Computed values

| crystal | space group | system | functional | remark | result |
|---|---|---|---|---|---|
| Ga$_{5}$Al$_{2}$As$_{4}$Sb$_{3}$ | No. 1 | neutral antisite Sb on the Al sublattice (next to 3 As and 1 Sb), 42-site supercell, all Δμ = 0 relative to the elemental phases | MACE-MPA-0 (machine-learned potential) | - | ΔE$_{f}$ 1.45 eV |
| scheelite-type CaSeO$_{4}$ | - | neutral vacant Ca site, 24 atoms per supercell | r²SCAN | - | average outward breathing displacement of the defect's nearest neighbours 0.047 Å; maximum host-atom displacement 0.219 Å |
| Rb$_{2}$TeBr$_{4}$I$_{2}$ | No. 87 | neutral vacant I site, 36 atoms per supercell | r²SCAN | - | total magnetic moment per cell 1 μB; maximum spin magnetic moment on a single atom 0.347 μB |
| La$_{3}$TiPd$_{12}$ intermetallic | No. 123 | neutral vacant La site (site 2 of 2), 32 atoms per supercell | GGA-PBEsol | - | N(E) within ~0.4 eV of E$_{F}$ 0.537 states/eV per atom |
| Hf$_{2}$ZrIn$_{3}$ intermetallic | - | (010) slab, ~13 Å slab cut parallel to {110} of the tetragonal parent structure, with Ga occupying the outermost In sites | r²SCAN | - | work function φ 3.77 eV |
| Y$_{2}$SbO$_{2}$ | No. 69 | - | optB88-vdW | - | theoretical bandgap energy 0.00 eV |
| hafnium zirconium niobium nitride Hf$_{2}$ZrNbN$_{4}$ | No. 187 | Ti on the Zr site, 1/4 substitution | r²SCAN-L | - | N(E) within ~0.4 eV of E$_{F}$ 0.362 states/eV per atom |
| indium tin telluride InSn$_{2}$Te$_{4}$ | No. 122 | (110) slab, thickness t = 7.4 Å | WC | - | N(E) within ~0.2 eV of E$_{F}$ 0.392 states/eV per atom |
| PdAg$_{2}$ intermetallic | No. 62 | (001) slab, thickness t = 18.1 Å | DFT-LDA | - | work function φ 5.04 eV |
| RhPSe | No. 198 | - | LAK | - | theoretical bandgap energy 1.58 eV |
| barium uranium nickel oxide Ba$_{2}$UNiO$_{6}$ | No. 225 | N on the O site, 1/18 substitution | PBEsol+SOC | - | total magnetic moment per cell 5.011 μB; maximum spin magnetic moment on a single atom 1.443 μB; largest orbital moment magnitude on any atom 0.194 μB |
| ordered ZnS$_{0.8}$Te$_{0.2}$(100) surface | No. 82 | thickness t = 8.7 Å | HSE | - | average distance from each atom to its closest neighbor 2.252 Å; separation of the film's two opposite outermost atomic planes 8.096 Å; shortest interatomic distance d$_{min}$ 2.136 Å |
| KFeF3 | Pm-3m | O substituting for F, 8.33% O | MS-PBEl | - | N(E) within ~0.4 eV of E$_{F}$ 0.220 states/eV per atom; spin polarization near E$_{F}$ -97.66 %; total magnetic moment per cell 17 μB; maximum spin magnetic moment on a single atom 3.874 μB |
| CsCo3O6 | C2/m | - | SevenNet-l3i5 (machine-learned potential) | - | lowest zone-center optical phonon frequency (negative if imaginary) 31.46 cm^-1 |
| ZrCoCu2 | I4/mmm | (100) surface, 5.4 Å film | MS0 | doubtful: it includes the strain energy of another functional's geometry | γ$_{surf}$ 1.71 J/m² |
| In$_{6}$GaSn$_{2}$ intermetallic | No. 12 | (100) slab, thickness t = 12.4 Å | optB88-vdW | - | work function φ 4.25 eV |
| zirconium cobalt germanide Zr$_{2}$CoGe$_{2}$ | No. 12 | (010) slab, thickness t = 3.9 Å | GGA-PBEsol | - | N(E) within ~0.2 eV of E$_{F}$ 1.077 states/eV per atom |
| SrSnP2O8 | P-3 | neutral H interstitial, 36-atom cell, from the pure elements | optB86b-vdW | doubtful: it includes the strain energy of another functional's geometry | ΔE$_{f}$ 1.08 eV |
| Cs$_{2}$MgFeC$_{6}$N$_{6}$ | No. 225 | - | GW (G0W0@r²SCAN) | - | theoretical maximum bandgap in the neighbourhood of the Fermi energy 5.572 eV; theoretical electronic gap between occupied and empty levels 5.572 eV |
| Ba$_{3}$Pd$_{3}$Ga$_{2}$SiGe$_{6}$ | No. 42 | - | PET-OMAD-S (machine-learned potential) | - | aggregate shear-wave velocity V$_{S}$ 2.243 km/s; θ$_{D}$^el 269.7 K |
| calcium lanthanum cobalt phosphide CaLaCo$_{4}$P$_{4}$ | No. 123 | (101) slab, thickness t = 3.5 Å | r²SCAN | - | N(E) within ~0.2 eV of E$_{F}$ 0.442 states/eV per atom; spin polarization near E$_{F}$ -61.76 %; maximum spin magnetic moment on a single atom 1.268 μB |
| WNi$_{6}$Ga intermetallic | No. 123 | neutral vacant W site, 32 atoms per supercell | MS0 | - | N(E) within ~0.4 eV of E$_{F}$ 0.687 states/eV per atom |
| Ti$_{4}$MoCo$_{3}$ intermetallic | No. 123 | Zr on the Ti site (next to 4 Co, 4 Mo and 6 Ti), 1/16 substitution | GGA-PBEsol | - | N(E) within ~0.4 eV of E$_{F}$ 1.006 states/eV per atom |
| GaSi$_{3}$Sn$_{4}$Bi$_{4}$ | No. 8 | - | r²SCAN | - | volume 26.7 A^3/atom |